crystal & symmetry & case & functional & ionization potential [eV] \\
\hline
ordered Hf$_{0.5}$Zr$_{0.5}$NCl & C2/m & 2D form, 2 layers & PBE+D3(BJ) & 6.58 \\
ordered Hf$_{0.5}$Zr$_{0.5}$O$_2$ & P2$_1$/c & (0 1 0) surface plane, 4.8 Å film & DFT-PBEsol & 7.63 \\
ordered Hg$_{0.5}$Zn$_{0.5}$Te & R3m & (11$\bar{2}$0) surface plane, 8.9 Å film & DFT-PBEsol & 5.09 \\
PbNiI$_4$ & C2/m & 2D form, 1 layer & DFT (LDA) & 5.68 \\
α-GeTe & - & (11$\bar{2}$0) surface plane, 8.4 Å film & DFT-PBE & 4.76 \\
alpha-cristobalite-like CO2 & P41212 & (100) surface, 8.2 Å film & DFT-PBEsol & 9.33 \\
La2YLuO6 & P3m1 & (11-20) surface, 3.8 Å film & DFT-PBEsol & 4.46 \\
cubic AlP & - & (1 1 0) surface plane, 15.6 Å film & DFT-PBE & 5.72 \\